Computed values

According to HSE06+D3, alpha-selenious anhydride has a magnetization M of 0.0 μ_B/atom.
According to r²SCAN, Gd3O3N (I4132) has a calculated density of 7.58 g/cm^3, a decomposition energy (negative if stable) of 148 meV per atom and a cohesive energy of 6.64 eV per atom.
According to r2SCAN+rVV10, TlHg2Cl5 (P21/m) has a pressure dependence of the mean index of refraction d⟨n⟩/dP of 62.76 10⁻³ per GPa, a largest stress-optical coefficient of 51 per TPa, a largest longitudinal-mode acousto-optic figure of merit of 207.08 10⁻¹⁵ s³/kg and a largest Brillouin scattering figure of merit n⁷p²/ρv of 1184.3 10⁻⁹ m² s/kg.
At the r²SCAN level, CaAs2O6 (P-31m) (temperature: 300) shows a lattice thermal conductivity along the most conductive direction at room temperature (BTE, r2SCAN) of 21.70 W/mK, an isotope-pure κph at room temperature, averaged over directions (BTE, r2SCAN) of 17.21 W/mK, a four-phonon (4ph) share of scattering among the phonons responsible for heat transport at room temperature from the Peierls–Boltzmann equation in r2SCAN of 3.6 %, a phonon MFP at 50% of cumulative κL at room temperature from the Boltzmann transport equation with r2SCAN of 34.5 nm, a κL along a at room temperature (BTE, r2SCAN) of 21.70 W/mK and a κ_lat,b (300 K, BTE, r2SCAN) of 21.70 W/mK.
At the r²SCAN level, calcium monocarbide (CaC) (C2/c) shows a K0 of 34 GPa.
According to r2SCAN+rVV10, SbAsTe2Se (P3m1) has a modulus of rigidity of 18 GPa and an E of 47 GPa.
At the r2SCAN, for the best-conducting or the mean polarisation level, KSr2Ta3O9 (P4/mmm) shows a lowest plasmon energy for the electric field along the most conductive direction or averaged over directions of 2.12 eV.
At the G₀W₀@r2SCAN, with spin-orbit coupling where it matters, at 300 K level, vanadia (V2O5) (Ama2) shows a conduction-band density of states mass from G₀W₀ of 1.10 m₀.
According to r²SCAN, Ir2Al3 (Immm) has a square root of the Fermi-surface average of v_F² of 7.13 10⁵ m/s.
At the isotropic Eliashberg theory in PBEsol level, Th2CN (R-3m) shows an isotropic Migdal–Eliashberg critical temperature of 2.0 K.
According to PBEsol, Rb3KBa4Ti4Nb4O24 (R3m) has a calculated density of 5.73 g/cm^3 and a decomposition energy (negative if stable) of 20 meV per atom.
At the r²SCAN level, nisbite (nickel diantimonide) shows an E_form of -0.2 eV per atom. Experiment gives it a formation enthalpy of -74.1 kJ/mol (ε).
At the r2SCAN+U level, nickel(II) dichromate (NiCr2O7) (I41/a) (remark: the magnetic order is undecided) shows a magnetization M of 0.2 μ_B/atom.
At the r²SCAN level, MgTa3N4 (P63/mmc) shows a modulus of rigidity of 203 GPa and an E of 496 GPa.
According to r²SCAN, CaScTe2 (P-3m1) has an E_form of -1.6 eV per atom.
According to r²SCAN, Ru4Os5Ga3Al3Si9 (P-1) has an E_form of -0.5 eV per atom.